Calculated properties

MgHgTe2 (magnesium mercury telluride) [P-4m2, No. 115], (001) plane strained biaxially by +1% | vdW-DF3-opt1 | volume 34.5 Å^3/atom
V2Ag2C (vanadium silver carbide) [R-3m, No. 166] | DFT (r2SCAN) | D_calc 8.102 g cm⁻³ | mean nearest-neighbour distance 2.345 angstrom | cell parameter a 2.914 angstrom | c lattice constant 27.56 angstrom | average of the 12 shortest interatomic distances from the Ag site 2.905 angstrom
MgAg2SiS4 [I-42m, No. 121] | DFT (LDA) | volume 20.5 Å^3/atom
Li2Ga2S3Se [C2] | DFT (r2SCAN) | volume 20.8 Å^3/atom